DFT results

one-shot HSE06 on r2SCAN+rVV10 orbitals and geometries run on free-standing (100)-oriented film of polar orthorhombic HfO₂ (Pmn21, 5 cation layers thick), indexed on a 3.4 × 5.1 × 3.8 Å cell, bare (remark: not checked against measurements) finished: γ_surf (mean of both faces) = 1.89 J/m^2, E − E(bulk monoclinic P21/c) = 1054.4 meV per cation, energy of the parent bulk crystal relative to the bulk monoclinic (P21/c) phase = 136.2 meV per cation
B2GP-PLYP-D3(BJ)//ωB97X-D3(BJ) run on gas-phase dissociation GeH2Me2 → GeH2Me + CH3 (remark: not checked against measurements) finished: 0 K bond dissociation energy = 3.33 eV